La2Ag3InAl4 [P-4m2], Mg substituting for Ag (5-fold site), 1 in 12; DFT-r2SCAN; DOS near EF (about ±0.4 eV): 0.422 states/eV per atom
Sr3Ga2Al2 [C2/m]; DFT-r2SCAN; DOS near EF (about ±0.4 eV): 0.537 states/eV per atom
hexagonal ZrTa₂ [P6₃/mmc], substitutional titanium impurity at the tantalum site (6-fold site), 1 of 24 replaced; DFT-HSE06; DOS near EF (about ±0.4 eV): 1.332 states/eV per atom
orthorhombic YCuSi [Pmmm], substitutional antimony impurity at the silicon site, 1 of 8 replaced; HSE12s; DOS near EF (about ±0.4 eV): 0.380 states/eV per atom
monoclinic Mg₆RhAg [C2/m], substitutional zinc impurity at the magnesium site (13-fold site), 1 of 24 replaced; DFT-r2SCAN; DOS near EF (about ±0.4 eV): 0.327 states/eV per atom
LaTiGe3 [P63/mmc]; mBEEF; DOS near EF (about ±0.4 eV): 0.305 states/eV per atom
tetragonal Ca₈Y [I4/mmm]; DFT-HSE06; DOS near EF (about ±0.4 eV): 0.929 states/eV per atom
rhombohedral Ta₂CSb₂ [R3̄m]; rVV10; DOS near EF (about ±0.4 eV): 0.475 states/eV per atom
orthorhombic La₂Pd₃TiSn₄ [C222], substitutional lead impurity at the tin site (site 2 of 3), 1 of 12 replaced; DFT-PBEsol; DOS near EF (about ±0.4 eV): 0.578 states/eV per atom
hexagonal TaSe₂ [P6̄m2], substitutional rhenium impurity at the tantalum site (site 3 of 3), 1 of 12 replaced; r2SCAN+D3(BJ); DOS near EF (about ±0.4 eV): 0.584 states/eV per atom
Ba3SrAg [Pm-3m], Pd substituting for Ag, 25% Pd; TPSS; DOS near EF (about ±0.4 eV): 1.141 states/eV per atom
orthorhombic Mg₅Pt₆Ni [Immm], neutral magnesium-site vacancy (site 3 of 3), 36-atom host supercell; DFT-PBEsol; DOS near EF (about ±0.4 eV): 0.553 states/eV per atom
monoclinic Ru₄NiAl₃Ge₂ [C2/m]; DFT-PBEsol; DOS near EF (about ±0.4 eV): 0.235 states/eV per atom; maximum zone-centre phonon frequency ω_max of the modelled cell: 362.0 cm^-1; mixing energy relative to Ru₄NiGe₅ and Ru₄NiAl₅ in the C2/m structure: -65.69 meV atom⁻¹
TaVMo [Imma]; DFT-PBEsol; DOS near EF (about ±0.4 eV): 0.571 states/eV per atom; VRH shear modulus G: 86.78 GPa; VRH Young's modulus: 231.8 GPa; maximum zone-centre phonon frequency ω_max of the modelled cell: 411.2 cm^-1; mixing energy relative to TaV₂ and TaMo₂ in the Fd3̄m structure: -98.72 meV atom⁻¹; isotropic Poisson ratio (VRH): 0.335
tetragonal Pd₂AgSn [P4/mmm], neutral helium at an interstitial site, 32-atom host supercell; DFT-PBEsol; DOS near EF (about ±0.4 eV): 0.450 states/eV per atom
orthorhombic Nb₂B₃ [Cmcm], substitutional zirconium impurity at the niobium site (7-fold site), with 25% zirconium; DFT-PBEsol; DOS near EF (about ±0.4 eV): 0.264 states/eV per atom
RuPdAs [F-43m], neutral As interstitial, 48-atom cell; DFT-PBEsol; DOS near EF (about ±0.4 eV): 0.402 states/eV per atom
MgRh2Bi4 [R-3m], Pb substituting for Mg, 1 in 4; DFT-HSE06; DOS near EF (about ±0.4 eV): 0.400 states/eV per atom
orthorhombic Ba₂SrPd [Immm], substitutional cadmium impurity at the palladium site, with 20% cadmium; DFT-HSE06; DOS near EF (about ±0.4 eV): 0.798 states/eV per atom
Nb5MoSn2 [P-4m2], V substituting for Nb (site 1 of 2), 5% V; BEEF-vdW; DOS near EF (about ±0.4 eV): 1.055 states/eV per atom
Ni3InN [Pm-3m], Cd substituting for In, 1 in 8; optB88-vdW; DOS near EF (about ±0.4 eV): 0.503 states/eV per atom
tetragonal ordered CaPd₂Ge₁.₅Si₀.₅ [P4̄m2], neutral palladium-site vacancy (site 3 of 3), 30-atom host supercell; BEEF-vdW; DOS near EF (about ±0.4 eV): 0.475 states/eV per atom
monoclinic RuPt₄NiSi₄ [Pm]; r2SCAN+rVV10; DOS near EF (about ±0.4 eV): 0.403 states/eV per atom
Sr2PdCuAs2 [P-6m2], Ca substituting for Sr, 1 in 8; OFR2 (remark: doubtful); DOS near EF (about ±0.4 eV): 0.273 states/eV per atom